Computed values

the reaction H2* + Cl* → HCl* + H* on Ru(0001) precovered with 6.9 Cl per nm² (1.02 nm² cell) was studied in harmonic transition-state theory on r2SCAN+rVV10//rev-vdW-DF2 (remark: the same calculation in rev-vdW-DF2 missed its lab check on clean surfaces' barriers; an adsorbed state may be short-lived), where its base-10 logarithm of the per-site reverse rate constant in s⁻¹ at 300 °C and unit coverages equals 4.4.
surface decomposition of MoO₂Br* to MoOBr* + O* on the Si termination of tetragonal-phase MoSi₂(112) was studied in harmonic transition-state theory on r2SCAN+rVV10//rev-vdW-DF2 (remark: the same calculation in rev-vdW-DF2 missed its lab check on barriers), where its base-10 logarithm of the per-site reverse rate constant in s⁻¹ at 300 °C and unit coverages equals 2.7.